First-principles data

CoSrSb₂S₅ (P2₁/m); DFT (r2SCAN); volume: 24.8 Å³ per atom
TiIn₂F₆ (C2/m); r²SCAN+U; volume: 16.7 Å³ per atom
Cu5FeSc2Ga4O13 (P-6m2); r²SCAN+U; volume: 11.5 Å³ per atom
Sc₂Mg₂O₅ (Cmcm); r²SCAN+rVV10; volume: 10.3 Å³ per atom